Compound & Symmetry & System & Method & Remark & Result \\
\hline
MgBrI & P63mc & pressure: 4 GPa & rev-vdW-DF2 & - & V/N 26.6 Å³/atom \\
YSc4Ni5 & P4/mmm & on the lattice of YSc4Ir5 & LDA & doubtful & density of states within about 0.2 eV of the Fermi energy 0.762 states/eV per atom \\
Hf8Co3Cu & C222 & - & PET-OMat-S (machine-learned potential) & without LO-TO splitting & highest optical phonon frequency at Γ 216 cm^-1 \\
Ca2Zn4AlSn3 & C222 & - & LDA & - & V/N 20.8 Å³/atom \\
FePd8 & I4/mmm & - & SOGGA & - & V/N 14.1 Å³/atom \\
InGa3Al4As8 & C2 & pressure: 4.5 GPa & PBEsol & - & calculated lowest direct bandgap 0.972 eV \\
TiRuNi3Al3 & Amm2 & - & HSE06 & - & calculated band gap 0.00 eV \\
K3MnO4 & I-42m & - & DD-RSH-CAM & - & largest atomic spin magnetic moment 2.651 μ_B \\
CoAu3In4 & P-3m1 & - & PET-OMat-S (machine-learned potential) & - & enthalpy of formation -0.14 eV atom⁻¹ \\
Ba2CdZnO2S2 & P3m1 & - & r2SCAN+rVV10 & - & V/N 22.4 Å³/atom \\
Fe3Cu2 & R-3m & - & r²SCAN & not the ground state; doubtful & V/N 11.9 Å³/atom \\
HfV3O8 & C2/m & - & PET-OMat-S (machine-learned potential) & - & V/N 10.9 Å³/atom \\
CaFeSn & P4/nmm & - & MS-PBEl & - & density of states within about 0.2 eV of the Fermi energy 0.836 states/eV per atom; spin polarization near EF -36.60 %; largest atomic spin magnetic moment 2.710 μ_B \\
TaSn4S8Se2 & P3m1 & - & OFR2 & doubtful: it includes the strain energy of another functional's geometry & enthalpy of formation -0.57 eV atom⁻¹ \\
Na2Ta2Se3S & P3m1 & - & HSE06 & - & enthalpy of formation -1.14 eV atom⁻¹ \\
chalcopyrite CuBS2 & - & +1.6% biaxial strain parallel to (100), zero out-of-plane strain & PET-OMAD-S (machine-learned potential) & - & total energy per atom referenced to zero strain 5.678 meV per atom; half-trace of the in-plane stress tensor (compression negative) 4.018 GPa \\
Sr2CaSn3O9 & Pm & - & LDA & - & mh* (harmonic average over directions) 2.453 m_0 \\
Y4FeZn3 & P4/mmm & - & PET-OMat-S (machine-learned potential) & - & bulk modulus K 49 GPa \\
Y2SeO6 & I-42m & - & r²SCAN & - & V/N 13.5 Å³/atom \\
WGeO4 & Pnna & (001) biaxial strain, ε = +2% & PBEsol & doubtful & mh* (harmonic average over directions) 2.399 m_0 \\
Ag2BiGaS4 & I-42m & - & GW (G₀W₀@r2SCAN) & - & calculated band gap 1.35 eV \\
SnAu & R-3m & - & r²SCAN & - & longitudinal sound velocity vl (polycrystalline) 2.929 km s⁻¹; polycrystalline shear wave velocity 1.161 km s⁻¹; elastic Debye temperature θD 138.2 K \\
Ni7Ga3 & C2/m & - & GAM & doubtful: it includes the strain energy of another functional's geometry & enthalpy of formation -0.46 eV atom⁻¹ \\
Ca3Ga3Si2SbO14 & P321 & (0001) biaxial strain, ε = +1.5% & PBEsol & - & total energy per atom referenced to zero strain 2.625 meV per atom; half-trace of the in-plane stress tensor (compression negative) 2.487 GPa \\